First-principles data

According to transition-state theory on rev-vdW-DF2//r2SCAN+rVV10, the reaction SiHCl3(g) → SiCl3* + H* (dissociative adsorption) at the two atoms of one dimer (bare Si and bare Si) on clean Si(001)-2×1 (2.36 nm² cell) (remark: r2SCAN+rVV10 missed its lab check on barriers) has a log₁₀ of the rate of crossing the barrier from the gas, per free site, in s⁻¹, at p = 1 Torr and T = 400 °C of 1.1, a log₁₀ of the rate of crossing the barrier from the gas, per free site, in s⁻¹, at p = 1 Torr and T = 600 °C of 1.2, a log₁₀ of the rate of crossing the barrier from the gas, per free site, in s⁻¹, at p = 1 Torr and T = 800 °C of 1.3, a log₁₀ of the rate of crossing the barrier from the gas, per free site, in s⁻¹, at p = 1 Torr and T = 1000 °C of 1.4, a log10 of the rate constant in s⁻¹ from the adsorbed state at 400 °C of 9.6 and a log10 of the rate constant in s⁻¹ from the adsorbed state at 600 °C of 10.1.
According to transition-state theory on RPBE//r2SCAN+rVV10, the etch step CH3Cl(g) → CH3 (on 1 O) + Cl (on 1 Hf) (CH3Cl breaking its C-Cl bond) on clean (1̄11) facet of m-HfO₂ (surface area of 1.31 nm² per cell) (remark: not checked against measurements) has a log10 of the rate per vacant site in s⁻¹ for barrier crossing from the gas phase, 1 Torr and 25 °C of -25.1, a log10 of the rate per vacant site in s⁻¹ for barrier crossing from the gas phase, 1 Torr and 250 °C of -13.6 and a log10 of the rate per vacant site in s⁻¹ for barrier crossing from the gas phase, 1 Torr and 600 °C of -7.3.
According to transition-state theory on RPBE//r2SCAN+rVV10, the ligand transfer F* + SiCl4 → Cl* + SiFCl3, which hands Cl to a top Zr atom (originally bonded to 5 F and 3 O) on F-covered monoclinic ZrO₂(1̄11), 18.0 F atoms/nm² (surface area of 1.33 nm² per cell) (remark: r2SCAN+rVV10 missed its lab check on barriers; a higher saddle may lie on the way; the starting site has a lower form; the surface is metastable, as it has a lower form; this method's largest rise lies between other states) has a log10 of the rate per vacant site in s⁻¹ for barrier crossing from the gas phase, 1 Torr and 150 °C of -27.6, a log10 of the rate per vacant site in s⁻¹ for barrier crossing from the gas phase, 1 Torr and 250 °C of -22.2 and a log10 of the rate per vacant site in s⁻¹ for barrier crossing from the gas phase, 1 Torr and 350 °C of -18.5.
At the transition-state theory on RPBE//r2SCAN+rVV10 level, the ligand transfer O* + COCl2 → O-COCl* + Cl*, which hands Cl to a top Ga atom (originally bonded to 3 O) on clean β-Ga₂O₃(010) (surface area of 1.37 nm² per cell) (remark: not checked against measurements; the surface is metastable, as it has a lower form) shows a log10 of the rate per vacant site in s⁻¹ for barrier crossing from the gas phase, 1 Torr and 350 °C of -3.9.
According to transition-state theory on rev-vdW-DF2//r2SCAN+rVV10, the reaction O-H* + TiCl4 → O-TiCl3* + HCl (first ligand exchange) on hydroxylated anatase TiO₂(001) with 4.7 terminal OH/nm² (A = 1.28 nm² per surface cell) (remark: r2SCAN+rVV10 missed its lab check on barriers; other bonds change too; the products lie above the transition state) has a log₁₀ of the rate of crossing the barrier from the gas, per free site, in s⁻¹, at p = 1 Torr and T = 400 °C of 4.2.
At the transition-state theory on HSE06-D3(BJ)//r2SCAN+rVV10 level, the reaction S-H* + MoO2Cl2 → S-MoO2Cl* + HCl (first ligand exchange) on zinc-blende ZnS(110), with one H2S for each top Zn, a third of them split into SH and H (1.22 nm² cell) (remark: r2SCAN+rVV10 missed its lab check on barriers; the reference surface relaxed to a lower form) shows a log₁₀ of the rate of crossing the barrier from the gas, per free site, in s⁻¹, at p = 1 Torr and T = 200 °C of 2.6, a log₁₀ of the rate of crossing the barrier from the gas, per free site, in s⁻¹, at p = 1 Torr and T = 300 °C of 2.2, a log₁₀ of the rate of crossing the barrier from the gas, per free site, in s⁻¹, at p = 1 Torr and T = 400 °C of 2.0, a log10 of the rate constant in s⁻¹ from the adsorbed state at 100 °C of 2.9, a log10 of the rate constant in s⁻¹ from the adsorbed state at 200 °C of 5.0 and a log10 of the rate constant in s⁻¹ from the adsorbed state at 300 °C of 6.4.
At the transition-state theory on r2SCAN+rVV10 level, the reaction SiH4(g) + H* → SiH3* + H2(g) (exchange with a surface group; the molecule's H atom bonds to the surface group's H atom, and the rest of the molecule stays on the surface) at a surface P atom on H-covered 2×2 InP(001) surface (one H adsorbed on each dimer, 1.39 nm² slab cell) (remark: not checked against measurements) shows a log₁₀ of the rate of crossing the barrier from the gas, per free site, in s⁻¹, at p = 1 Torr and T = 400 °C of -6.4, a log₁₀ of the rate of crossing the barrier from the gas, per free site, in s⁻¹, at p = 1 Torr and T = 550 °C of -4.6, a log₁₀ of the rate of crossing the barrier from the gas, per free site, in s⁻¹, at p = 1 Torr and T = 700 °C of -3.4, a log10 of the rate constant in s⁻¹ from the adsorbed state at 400 °C of 0.6, a log10 of the rate constant in s⁻¹ from the adsorbed state at 550 °C of 2.5 and a log10 of the rate constant in s⁻¹ from the adsorbed state at 700 °C of 3.9.
According to transition-state theory on RPBE//r2SCAN+rVV10, the reaction C-H* + MoO2Cl2 → C-MoO2Cl* + HCl (ligand exchange on a hydrogen-ended surface) on diamond(111), with one H on each top C atom (A = 0.88 nm² per surface cell) (remark: not checked against measurements) has a log₁₀ of the rate of crossing the barrier from the gas, per free site, in s⁻¹, at p = 1 Torr and T = 100 °C of -51.8, a log₁₀ of the rate of crossing the barrier from the gas, per free site, in s⁻¹, at p = 1 Torr and T = 200 °C of -40.5, a log₁₀ of the rate of crossing the barrier from the gas, per free site, in s⁻¹, at p = 1 Torr and T = 300 °C of -33.1 and a log₁₀ of the rate of crossing the barrier from the gas, per free site, in s⁻¹, at p = 1 Torr and T = 400 °C of -27.8.
According to transition-state theory on r2SCAN+rVV10, the etch step CH3Cl(g) → CH3 (on 1 Si) + Cl (on 1 Si) (CH3Cl breaking its C-Cl bond) on Si-Co-Si trilayer termination of clean CoSi₂(111) (surface area of 1.10 nm² per cell) (remark: not checked against measurements; a structure isn't fully relaxed; its electronic state is in doubt) has a log10 of the rate per vacant site in s⁻¹ for barrier crossing from the gas phase, 1 Torr and 25 °C of -7.6, a log10 of the rate per vacant site in s⁻¹ for barrier crossing from the gas phase, 1 Torr and 250 °C of -3.5, a log10 of the rate per vacant site in s⁻¹ for barrier crossing from the gas phase, 1 Torr and 600 °C of -1.0, a log10 of the rate constant (s⁻¹) from the adsorbed state at 25 °C of -2.2, a log10 of the rate constant (s⁻¹) from the adsorbed state at 250 °C of 3.8 and a log10 of the rate constant (s⁻¹) from the adsorbed state at 600 °C of 7.1.
At the transition-state theory on r2SCAN+rVV10 level, the reaction SiH2Cl2(g) → SiH2Cl* + Cl* (dissociative adsorption) at the two atoms of one dimer (bare Si and bare Si) on hydrogen-covered Si₀.₅Ge₀.₅ (001) surface with 2×1 periodicity, apart from the reaction site, with in-plane lattice constrained to silicon (ε = −2.0%) (A = 2.36 nm² per surface cell) (remark: this method missed its lab check on barriers; one random arrangement of the alloy) shows a log₁₀ of the rate of crossing the barrier from the gas, per free site, in s⁻¹, at p = 1 Torr and T = 400 °C of 2.9, a log₁₀ of the rate of crossing the barrier from the gas, per free site, in s⁻¹, at p = 1 Torr and T = 600 °C of 2.6, a log₁₀ of the rate of crossing the barrier from the gas, per free site, in s⁻¹, at p = 1 Torr and T = 800 °C of 2.4, a log₁₀ of the rate of crossing the barrier from the gas, per free site, in s⁻¹, at p = 1 Torr and T = 1000 °C of 2.3, a log10 of the rate constant in s⁻¹ from the adsorbed state at 400 °C of 11.2 and a log10 of the rate constant in s⁻¹ from the adsorbed state at 600 °C of 11.3.
At the transition-state theory on RPBE//r2SCAN+rVV10 level, the etch step (*O)2SiF2 + HCOOH(g) → (*O)SiF2(OCHO) + *OH (HCOOH breaking the Si-O back bond; once the site has reacted with 1 HF) on noncrystalline SiO₂ surface with 4.1 OH per 100 Å² (at the Si atom initially bonded to two F (1.57, 1.58 Å) and two O (1.60, 1.61 Å), 1.61 Å bond cleaved, 1.45 nm² surface cell) (remark: r2SCAN+rVV10 missed its lab check on barriers; one patch of a glass that a learned potential made; one site of one small amorphous model; the surface is metastable, as it has a lower form) shows a base-10 logarithm of the reaction rate in s⁻¹ per unoccupied site, starting from the gaseous reactant at 1 Torr and 25 °C of -13.7, a base-10 logarithm of the reaction rate in s⁻¹ per unoccupied site, starting from the gaseous reactant at 1 Torr and 250 °C of -7.5, a base-10 logarithm of the reaction rate in s⁻¹ per unoccupied site, starting from the gaseous reactant at 1 Torr and 600 °C of -4.0, a log10 of the rate constant in s⁻¹ for reaction from the adsorbed state at 25 °C of -4.9 and a log10 of the rate constant in s⁻¹ for reaction from the adsorbed state at 250 °C of 2.4.
According to transition-state theory on ωB97M-V//r2SCAN+rVV10 with a CCSD(T) cluster correction, the reaction BCl3(g) + H* → BCl2* + HCl(g) (exchange with a surface group; the two bonds swap partners) at a surface Ge atom on H-terminated Ge(111) (A = 1.25 nm² per surface cell) (remark: not checked against measurements) has a log₁₀ of the rate of crossing the barrier from the gas, per free site, in s⁻¹, at p = 1 Torr and T = 300 °C of -9.8, a log₁₀ of the rate of crossing the barrier from the gas, per free site, in s⁻¹, at p = 1 Torr and T = 400 °C of -8.0 and a log₁₀ of the rate of crossing the barrier from the gas, per free site, in s⁻¹, at p = 1 Torr and T = 500 °C of -6.6.
At the transition-state theory on RPBE//r2SCAN+rVV10 level, the etch step (*N)2(*NH)SiF + H2(g) → (*N)2SiHF···*NH2 (H2 adding across the Si-N back bond (to *NH)) on β-Si₃N₄(0001) with a NH₂ coverage of 6.0 nm⁻² and a NH coverage of 6.0 nm⁻² (surface area of 1.50 nm² per cell) (remark: r2SCAN+rVV10 missed its lab check on barriers) shows a log10 of the rate per vacant site in s⁻¹ for barrier crossing from the gas phase, 1 Torr and 25 °C of -45.5, a log10 of the rate per vacant site in s⁻¹ for barrier crossing from the gas phase, 1 Torr and 250 °C of -24.3 and a log10 of the rate per vacant site in s⁻¹ for barrier crossing from the gas phase, 1 Torr and 600 °C of -13.1.
At the transition-state theory on rev-vdW-DF2//r2SCAN+rVV10 level, the etch step *Mo + *OH + HCl(g) → *Mo-Cl + H2O(g) (HCl turning OH into H2O; once the site has reacted with 1 HCl) on Mo(110), with half a layer of O in threefold hollows (2×1) (surface area of 1.12 nm² per cell) (remark: not checked against measurements) shows a log10 of the rate per vacant site in s⁻¹ for barrier crossing from the gas phase, 1 Torr and 25 °C of 2.9, a log10 of the rate per vacant site in s⁻¹ for barrier crossing from the gas phase, 1 Torr and 250 °C of 3.1, a log10 of the rate per vacant site in s⁻¹ for barrier crossing from the gas phase, 1 Torr and 600 °C of 3.3, a log10 of the rate constant (s⁻¹) from the adsorbed state at 25 °C of 5.8, a log10 of the rate constant (s⁻¹) from the adsorbed state at 250 °C of 9.0 and a log10 of the rate constant (s⁻¹) from the adsorbed state at 600 °C of 10.7.
According to transition-state theory on r2SCAN+rVV10, the etch step *AlF + *NH + HF(g) → *AlF-F + *NH-H (HF splitting its H-F bond over AlF and NH) on AlN(101̄0) surface passivated with one fluorine atom on every top-layer aluminum and one hydrogen atom on every top-layer nitrogen (simulation cell of 0.93 nm²) (remark: not checked against measurements) has a base-10 logarithm of the reaction rate in s⁻¹ per unoccupied site, starting from the gaseous reactant at 1 Torr and 25 °C of -16.3, a base-10 logarithm of the reaction rate in s⁻¹ per unoccupied site, starting from the gaseous reactant at 1 Torr and 250 °C of -8.4, a base-10 logarithm of the reaction rate in s⁻¹ per unoccupied site, starting from the gaseous reactant at 1 Torr and 600 °C of -4.1, a log10 of the rate constant in s⁻¹ for reaction from the adsorbed state at 25 °C of -15.5, a log10 of the rate constant in s⁻¹ for reaction from the adsorbed state at 250 °C of -3.9 and a log10 of the rate constant in s⁻¹ for reaction from the adsorbed state at 600 °C of 2.3.
At the transition-state theory on HSE06-D3(BJ)//r2SCAN+rVV10 level, the ligand transfer F* + BCl3 → Cl* + BFCl2, which hands Cl to a top Al atom (originally bonded to 6 F; already with 2 Cl in place of as many F) on α-AlF3(01-12) at its sixfold site (1.92 nm² cell) (remark: r2SCAN+rVV10 missed its lab check on barriers; a higher saddle may lie on the way; the barrier may be largely the molecule's release from another site; the products lie above the transition state) shows a log10 of the rate per vacant site in s⁻¹ for barrier crossing from the gas phase, 1 Torr and 150 °C of -19.5, a log10 of the rate per vacant site in s⁻¹ for barrier crossing from the gas phase, 1 Torr and 250 °C of -15.5, a log10 of the rate per vacant site in s⁻¹ for barrier crossing from the gas phase, 1 Torr and 350 °C of -12.8, a log10 of the rate constant (s⁻¹) from the adsorbed state at 150 °C of -18.8, a log10 of the rate constant (s⁻¹) from the adsorbed state at 250 °C of -12.6 and a log10 of the rate constant (s⁻¹) from the adsorbed state at 350 °C of -8.4.
At the transition-state theory on rev-vdW-DF2//r2SCAN+rVV10 level, the etch step CH3F(g) → CH3 (on 1 O) + F (on 1 Ti) (CH3F breaking its C-F bond) on SrTiO₃(001) (tetragonal phase, TiO₂ termination, no adsorbates) (surface area of 1.21 nm² per cell) (remark: not checked against measurements) shows a log10 of the rate per vacant site in s⁻¹ for barrier crossing from the gas phase, 1 Torr and 25 °C of -16.4, a log10 of the rate per vacant site in s⁻¹ for barrier crossing from the gas phase, 1 Torr and 250 °C of -8.6, a log10 of the rate per vacant site in s⁻¹ for barrier crossing from the gas phase, 1 Torr and 600 °C of -4.2, a log10 of the rate constant (s⁻¹) from the adsorbed state at 25 °C of -14.3, a log10 of the rate constant (s⁻¹) from the adsorbed state at 250 °C of -2.9 and a log10 of the rate constant (s⁻¹) from the adsorbed state at 600 °C of 3.2.
At the transition-state theory on RPBE//r2SCAN+rVV10 level, the etch step (*NH)2(*O)Si(OH) + H2O(g) → (*NH)(*O)Si(OH)2 + *NH2 (H2O breaking the Si-N back bond) on a-Si₂N₂O with coverages of 1.7 nm⁻² for NH₂, 3.4 nm⁻² for OH and 3.4 nm⁻² for NH (at the Si atom initially bonded to two O (1.62, 1.66 Å) and two N (1.70, 1.73 Å), 1.73 Å bond cleaved, 1.18 nm² surface cell) (remark: r2SCAN+rVV10 missed its lab check on barriers; its edge-sharing tetrahedra may be unusually reactive; one patch of a glass that a learned potential made; one site of one small amorphous model; the surface is metastable, as it has a lower form) shows a base-10 logarithm of the reaction rate in s⁻¹ per unoccupied site, starting from the gaseous reactant at 1 Torr and 25 °C of -19.1, a base-10 logarithm of the reaction rate in s⁻¹ per unoccupied site, starting from the gaseous reactant at 1 Torr and 250 °C of -10.3, a base-10 logarithm of the reaction rate in s⁻¹ per unoccupied site, starting from the gaseous reactant at 1 Torr and 600 °C of -5.6, a log10 of the rate constant in s⁻¹ for reaction from the adsorbed state at 25 °C of -12.2 and a log10 of the rate constant in s⁻¹ for reaction from the adsorbed state at 250 °C of -1.9.
At the transition-state theory on RPBE//r2SCAN+rVV10 level, the etch step *Ga + *NH2 + HF(g) → *Ga-F + NH3(g) (HF turning NH2 into NH3; once the site has reacted with 2 HF) on clean GaN(101̄0) surface (simulation cell of 0.99 nm²) (remark: not checked against measurements; the products lie above the transition state) shows a base-10 logarithm of the reaction rate in s⁻¹ per unoccupied site, starting from the gaseous reactant at 1 Torr and 250 °C of -7.4, a base-10 logarithm of the reaction rate in s⁻¹ per unoccupied site, starting from the gaseous reactant at 1 Torr and 600 °C of -3.1, a log10 of the rate constant in s⁻¹ for reaction from the adsorbed state at 25 °C of -11.9, a log10 of the rate constant in s⁻¹ for reaction from the adsorbed state at 250 °C of -1.0 and a log10 of the rate constant in s⁻¹ for reaction from the adsorbed state at 600 °C of 4.8.
According to transition-state theory on RPBE//r2SCAN+rVV10, the reaction CBr4(g) → CBr3* + Br* (dissociative adsorption; CBr3 goes to the As atom and Br to the Ga atom) at the two atoms of one dimer (bare Ga and bare As) on GaAs (001) (clean, c(4x4) alpha phase) (central member of a block of dimers, supercell area 1.28 nm²) (remark: r2SCAN+rVV10 missed its lab check on barriers) has a log₁₀ of the rate of crossing the barrier from the gas, per free site, in s⁻¹, at p = 1 Torr and T = 400 °C of -1.0, a log₁₀ of the rate of crossing the barrier from the gas, per free site, in s⁻¹, at p = 1 Torr and T = 550 °C of -0.5 and a log₁₀ of the rate of crossing the barrier from the gas, per free site, in s⁻¹, at p = 1 Torr and T = 700 °C of -0.1.
According to transition-state theory on RPBE//r2SCAN+rVV10, the reaction Si2H6(g) → Si2H5* + H* (dissociative adsorption) at the two atoms of one dimer (bare Ge and bare Ge) on clean Ge₀.₈₇₅Sn₀.₁₂₅(001)-(2×1) surface, pseudomorphically strained to Ge (−1.9% strain) (A = 2.56 nm² per surface cell) (remark: r2SCAN+rVV10 missed its lab check on barriers; one random arrangement of the alloy) has a log₁₀ of the rate of crossing the barrier from the gas, per free site, in s⁻¹, at p = 1 Torr and T = 300 °C of -5.5, a log₁₀ of the rate of crossing the barrier from the gas, per free site, in s⁻¹, at p = 1 Torr and T = 400 °C of -4.4 and a log₁₀ of the rate of crossing the barrier from the gas, per free site, in s⁻¹, at p = 1 Torr and T = 500 °C of -3.6.
According to transition-state theory on rev-vdW-DF2//r2SCAN+rVV10, the reaction AsH3(g) → AsH2* + H* (dissociative adsorption) at the two atoms of one dimer (bare Si and bare Si) on bare Si(001)-2×1 surface with one As atom buried just below the reaction site (A = 2.36 nm² per surface cell) (remark: r2SCAN+rVV10 missed its lab check on barriers) has a log₁₀ of the rate of crossing the barrier from the gas, per free site, in s⁻¹, at p = 1 Torr and T = 400 °C of 3.4, a log₁₀ of the rate of crossing the barrier from the gas, per free site, in s⁻¹, at p = 1 Torr and T = 600 °C of 3.2, a log₁₀ of the rate of crossing the barrier from the gas, per free site, in s⁻¹, at p = 1 Torr and T = 800 °C of 3.1, a log₁₀ of the rate of crossing the barrier from the gas, per free site, in s⁻¹, at p = 1 Torr and T = 1000 °C of 3.1, a log10 of the rate constant in s⁻¹ from the adsorbed state at 400 °C of 8.5 and a log10 of the rate constant in s⁻¹ from the adsorbed state at 600 °C of 9.5.
At the transition-state theory on HSE06-D3(BJ)//r2SCAN+rVV10 level, the reaction SiHCl3(g) → SiHCl2* + Cl* (dissociative adsorption; SiHCl2 goes to the Sn atom and Cl to the Si atom) at the two atoms of one dimer (bare Si and bare Sn) on otherwise H-covered Si(001)-2×1 (2.36 nm² cell) (remark: r2SCAN+rVV10 missed its lab check on barriers) shows a log₁₀ of the rate of crossing the barrier from the gas, per free site, in s⁻¹, at p = 1 Torr and T = 400 °C of 0.9, a log₁₀ of the rate of crossing the barrier from the gas, per free site, in s⁻¹, at p = 1 Torr and T = 600 °C of 1.0, a log₁₀ of the rate of crossing the barrier from the gas, per free site, in s⁻¹, at p = 1 Torr and T = 800 °C of 1.1, a log₁₀ of the rate of crossing the barrier from the gas, per free site, in s⁻¹, at p = 1 Torr and T = 1000 °C of 1.2, a log10 of the rate constant in s⁻¹ from the adsorbed state at 400 °C of 8.2 and a log10 of the rate constant in s⁻¹ from the adsorbed state at 600 °C of 9.0.
According to transition-state theory on RPBE//r2SCAN+rVV10, the reaction O-SiMe2(NMe2)* + H2O → O-SiMe2(OH)* + HNMe2 (co-reactant's ligand exchange; following O-H* + SiMe2(NMe2)2 → O-SiMe2(NMe2)* + HNMe2; the grafted Si is bonded to one O of the surface) on hydroxylated alpha-Al₂O₃ (0001) surface with 15.3 bridging OH groups per square nanometre (A = 1.37 nm² per surface cell) (remark: r2SCAN+rVV10 missed its lab check on barriers) has a log₁₀ of the rate of crossing the barrier from the gas, per free site, in s⁻¹, at p = 1 Torr and T = 100 °C of -19.9, a log₁₀ of the rate of crossing the barrier from the gas, per free site, in s⁻¹, at p = 1 Torr and T = 200 °C of -15.4, a log₁₀ of the rate of crossing the barrier from the gas, per free site, in s⁻¹, at p = 1 Torr and T = 300 °C of -12.5, a log₁₀ of the rate of crossing the barrier from the gas, per free site, in s⁻¹, at p = 1 Torr and T = 400 °C of -10.4, a log10 of the rate constant in s⁻¹ from the adsorbed state at 100 °C of -12.2 and a log10 of the rate constant in s⁻¹ from the adsorbed state at 200 °C of -7.2.